[PBE] S4SnZr [No. 74] (remark: doubtful: it includes the strain energy of another functional's geometry): enthalpy of formation = -0.89 eV/atom
[PBE] AlAsCuI [No. 24], substitutional S impurity at the As site (S(As)), 12.5% S doping: unit-cell edge length a = 5.876 Å, cell length b = 5.950 Å, c-axis lattice parameter = 12.13 Å, mean distance between the dopant and its 4 nearest neighbours = 2.377 Å, ΔV/V (per-atom volumes) = 0.204 %
[PBE] Ca8BiSb3O2 [Amm2]: average electron effective mass = 0.22 mₑ
[HSE06@PBE] GaAlP2 [P3m1], (11-20) surface, 5.8 Å film: CBM depth below vacuum = 4.35 eV
[PBEsol] Ag9AuIn2 [No. 65]: mean density of states in a window of roughly ±0.4 eV centred on E_F = 0.289 states/eV per atom
[PET-OMat-S (machine-learned potential)] B6Mg2Mn [No. 12], (001)-oriented surface, 18.6 Å thick film: surface energy per unit area = 1.80 J m-2
[r²SCAN] Ni2AlAs [Pmn21], (010) surface, 10.8 Å film: density of states at the Fermi level = 0.553 states/eV per atom
[LAK] Al5P4As [R3m] (remark: doubtful: it includes the strain energy of another functional's geometry): enthalpy of formation = -0.72 eV/atom